First-principles data

Crystal & Symmetry & Case & Functional & Electronic DOS in a window of about ±0.4 eV centered on the Fermi energy [states/eV per atom] \\
\hline
α-Ta2C & P-3m1 & Ga substituting for Ta, 16.7% Ga & rVV10 & 0.397 \\
Al$_{5}$Cu$_{5}$Ag$_{2}$ & P3m1, #156 & $\mathrm{Ga_{Al}}$ center (site 4 of 5), 20% Ga & HSE12s & 0.261 \\